Calculated properties

At the r2SCAN level, monoclinic HgPbO2 in C2/c, #15 shows an E_f of -0.83 eV/atom.
According to PBE, cubic MoLaBa2O6 in Fm-3m, #225 has an E_f of -2.70 eV/atom.
According to r2SCAN, monoclinic SbAsS3 in P21/c, #14 has an E_f of -0.22 eV/atom.
According to r2SCAN+rVV10, monoclinic CrIBr2 in C2/m, #12 has an E_f of -0.93 eV/atom. As measured, CrIBr2 (phase not stated) has a formation enthalpy of -79 kcal/mol (298 K).
According to r2SCAN, orthorhombic Al3Hf2 in Fdd2, #43 has an E_f of -0.48 eV/atom.
At the PBE level, rhombohedral HfPbO3 in R-3c, #167 shows an E_f of -2.50 eV/atom.
At the r2SCAN+U level, orthorhombic NiDy2KO5 in Immm, #71 shows an E_f of -2.77 eV/atom.
At the r2SCAN+U level, cubic Fe4CoMgO8 in F-43m, #216 shows an E_f of -1.83 eV/atom.